HISS run on missing O atom near the interface of amorphous Al2O3 with amorphous InGaZn4O7, 2.6 Å deep in the a-InGaZn4O7 layer measured from interface 2, bonded to 3 In (remark: one site in one model; a metastable level in HSE06; the glass itself may hold the carrier; not converged with the cell's size; a lower structure may be missing; the same calculation in HSE06 missed its lab check) finished: (+2/+1) charge transition level above the a-InGaZn4O7 VBM = 3.12 eV
TASK run on missing O atom near the interface of amorphous HfO2 with amorphous InGaZn4O7, within non-crystalline HfO2, 1.0 Å from interface no. 1 (remark: one site in one model; one charge is only metastable; the defect moves or rebonds away from this site; a lower structure may be missing; the same calculation in HSE06 missed its lab check) finished: (+2/+1) charge transition level above the a-InGaZn4O7 VBM = 4.43 eV, (+2/0) charge transition level above the a-InGaZn4O7 VBM = 3.23 eV